{"compound": "BeCdGe2P4", "space_group": "I-4", "method": "HSE06 hybrid DFT", "elastic constant C13 [GPa]": 58.36, "elastic constant C33 [GPa]": 135.3, "elastic constant C44 [GPa]": 66.18, "Poisson's ratio (Voigt–Reuss–Hill average)": 0.238, "longitudinal acoustic velocity (polycrystalline average) [km/s]": 6.112, "S-wave velocity of the polycrystalline material [km/s]": 3.583}
{"compound": "KS2Sb", "space_group": "P-3m1", "method": "DFT (PBEsol)", "elastic constant C13 [GPa]": 24.41, "elastic constant C33 [GPa]": 77.01, "elastic constant C44 [GPa]": 21.81, "Poisson's ratio (Voigt–Reuss–Hill average)": 0.272, "longitudinal acoustic velocity (polycrystalline average) [km/s]": 4.507, "S-wave velocity of the polycrystalline material [km/s]": 2.522}